DFT results

- Mg4Se3O [Pm-3m, no. 221]: vdW-DF2 (remark: doubtful: the cell and its end members may not have kept one structure) mixing energy relative to MgO and MgSe in the Fm-3m structure 345.1 meV/atom